Formula  Space group  Case  Method  Remark  Gallium-69 contact hyperfine constant [MHz]  Dipolar hyperfine coupling T(⁶⁹Ga) (A∥ = A_iso + 2T) [MHz]
wurtzite GaN  P63mc  Fe on Ga's site next to Ge on Ga's site, charge 0, spin 2, about C1 symmetry, nucleus: Ga with 4 N at 1.92 to 1.96 Å, 3.15 Å from the atom with the most spin, the higher in isotropic coupling's size of 2 such  r2SCAN on HSE06 geometries  the isotropic part lacks core polarization; in a test radical the isotropic part was over 25% off the all-electron value  12.3  0.84